HSE06+D3(BJ) gives monoclinic In₂Ga₂SeS₂Te [Cm, no. 8] a mh* (harmonic average over directions) of 0.290 m_e, a GH of 20.56 GPa, an aggregate Young's modulus Y (VRH) of 51.65 GPa, a maximum zone-centre phonon frequency ω_max of the modelled cell of 336.9 cm^-1, a mixing enthalpy with respect to Cm In₂Ga₂Se₃Te and Cm In₂Ga₂S₃Te of -0.541 meV/atom and a Hill-averaged Poisson ratio of 0.256.

vdW-DF gives monoclinic Cs₃La₃TeS₅ [Cm, no. 8] (remark: doubtful) a mh* (harmonic average over directions) of 1.473 m_e.

DFT-PBEsol predicts that rhombohedral KRbCdSnCl₆ [R3, no. 146] has a mh* (harmonic average over directions) of 0.781 m_e and a maximum zone-centre phonon frequency ω_max of the modelled cell of 256.2 cm^-1.

DFT-HSE06 gives monoclinic InAl₂As₂Sb [Cm, no. 8] a mh* (harmonic average over directions) of 0.188 m_e.